Computed values

DFT-r2SCAN predicts that Ce₂Ni₃Ru₃B₄ (cerium nickel ruthenium boride) [P2/m, No. 10] has a bulk modulus of 213 GPa.